[TASK] SbSeCl [C2/m, #12]: computed band gap Eg = 1.69 eV